Computed values

non-crystalline Ta2O5, reaction Ta-O + NH3 → Ta-NH2 + H-O of one molecule with one Ta-O bond, product state for one 2.04 Å Ta–O bond chosen for a low-energy transition state, attacked Ta bonded to 6 O, leaving O bonded to 2 Ta with a bond angle of 159° | r²SCAN+rVV10 (remark: a learned potential made the glass; other bonds change too; the attacked bond doesn't fully break) | interatomic distance from the attacked Ta center to the leaving-group O: 2.32 Å | distance of the molecule's nitrogen atom from the attacked tantalum atom: 2.15 Å | N(molecule)–H(transferred) distance: 3.28 Å | distance between the leaving-group oxygen and the transferring hydrogen: 0.99 Å